First-principles data

alpha-quartz SiO2 in P3221, P on Si's site next to interstitial O, net spin 1 μB at charge 0 and 0 μB at charge -1, in a metastable form at charge -1 | HISS (remark: such values missed their lab check) | free-to-bound emission linewidth at 0 K (electron capture in charge state 0): 0.73 eV | spectral width of the emission at T = 0 K (h⁺ capture, initial q = -1): 0.70 eV